Calculated properties

Q: What does r²SCAN give for a (10-10)-oriented surface of Cu2IrSc4Zn [R-3m, no. 166] (4.0 Å thick film)?
A: The mean nearest-neighbour distance is 2.585 Å, the separation of the film's two opposite outermost atomic planes is 3.289 Å and the minimum atomic pair distance r_min is 2.477 Å.

Q: What does HSE give for a (10-10)-oriented surface of Cl2INa [P63/mmc, no. 194] (3.8 Å thick film)?
A: The mean nearest-neighbour distance is 2.613 Å, the separation of the film's two opposite outermost atomic planes is 2.128 Å and the minimum atomic pair distance r_min is 2.553 Å.

Q: What does EAM (force field) give for Ti3Mo5 [C2/m]?
A: The volume per atom is 16.3 Å³/atom.

Task: estimate the r2SCAN+D3(BJ) result for GaIn3S2Se2 [Pm, no. 6].
Answer: reciprocal of the direction-averaged inverse hole effective mass 0.306 m_0

Q: What does BLYP give for a (10-10)-oriented surface of Ca2MgRh3 [P63/mmc, no. 194] (14.2 Å thick film) (remark: doubtful: it includes the strain energy of another functional's geometry)?
A: The γ_surf is 1.03 J m-2.

Q: What does GGA-PBEsol give for a (110)-oriented surface of MoReS2Te2 [Imm2, no. 44] (15.0 Å thick film)?
A: The γ_surf is 0.59 J m-2.

Task: estimate the GGA-PBEsol result for a (001)-oriented surface of scheelite-type HoO4V (11.1 Å thick film).
Answer: mean nearest-neighbour distance 1.810 Å, separation of the film's two opposite outermost atomic planes 10.07 Å and minimum atomic pair distance r_min 1.691 Å

Q: What does HSE give for BaBi2 [I41/amd]?
A: The calculated band gap is 0.00 eV.

Task: estimate the r²SCAN result for a (010)-oriented surface of CsFS2Th [P21/m, no. 11] (10.4 Å thick film).
Answer: γ_surf 0.70 J m-2

Task: estimate the DFT-LDA result for AsIn4K4P3 [P1, no. 1] (remark: doubtful: it includes the strain energy of another functional's geometry).
Answer: ΔH_mix relative to KInP (C2/m) and KInAs (C2/m) 1.207 meV/atom

Q: What does r2SCAN+D3(BJ) give for K substituting for Sr in SrBi2O4 [C2/m] (1 in 4)?
A: The substitution energy is 5.03 eV.

Q: What does DFT-LDA give for a (100)-oriented surface of Pb2SeTe [P4/nmm, no. 129] (8.9 Å thick film)?
A: The E_vac − E_CBM is 3.86 eV.

Task: estimate the v2-sregTM result for Ga2Po2Te2Zn [C2, no. 5].
Answer: reciprocal of the direction-averaged inverse hole effective mass 0.269 m_0

Q: What does r²SCAN give for Co5GeMn6 [Cmmm, no. 65]?
A: The polycrystalline longitudinal elastic wave velocity vl is 5.463 km/s, the S-wave velocity of the polycrystalline material is 3.548 km/s and the θD from elastic constants is 504.4 K.

Task: estimate the PET-OMat-S (machine-learned potential) result for La3SrZn2 [P4/mmm, no. 123] (remark: without LO-TO splitting).
Answer: maximum zone-center phonon frequency (no LO-TO splitting) 116 1/cm

Q: What does vdW-DF2 give for Sb substituting for Ge in Cu9Al2Ge [P4/mmm] (1 in 4)?
A: The D(E) averaged from about 0.4 eV below to about 0.4 eV above EF is 0.340 states/eV per atom.

Q: What does DFT-LDA give for a sheet of AgGeSeS2 [C2/m] (1 layer)?
A: The D(E) averaged from about 0.2 eV below to about 0.2 eV above EF is 0.552 states/eV per atom.

Task: estimate the GGA-PBEsol result for Ga substituting for Ge in Pd7AlGe2 [I4/mmm] (1 in 6).
Answer: substitution energy -0.07 eV

Q: What does DFT-LDA give for SeTe2 [R3m, no. 160]?
A: The volume per atom is 28.5 Å³/atom.

Q: What does HSE give for Ba2CrF6 [Cmce, no. 64]?
A: The calculated band gap is 4.11 eV.

Q: What does HSE give for AsB2Ga4N4P [Cm, no. 8]?
A: The volume per atom is 11.8 Å³/atom.

Task: estimate the GGA-PBEsol result for KNaO6Ta2 [P4/mmm, no. 123] (remark: doubtful: two programs disagree under PBEsol).
Answer: enthalpy of formation -2.73 eV/atom

Q: What does HSE give for a neutral V_As center (next to 3 Al and 1 Ga) in Al4As2GaP3 [Cm, no. 8] (simulation box of 30 atoms)?
A: The calculated widest DOS gap near the Fermi level EF is 0.905 eV, the calculated ε(lowest unoccupied) − ε(highest occupied) is 0.414 eV, the net spin magnetic moment per cell is 1 μ_B and the maximum spin magnetic moment on a single atom is 0.212 μ_B.

Q: What does GGA-PBEsol give for a neutral V_Sc center in Ga2LaNi2Sc [P-3m1, no. 164] (simulation box of 24 atoms)?
A: The D(E) averaged from about 0.4 eV below to about 0.4 eV above EF is 0.779 states/eV per atom.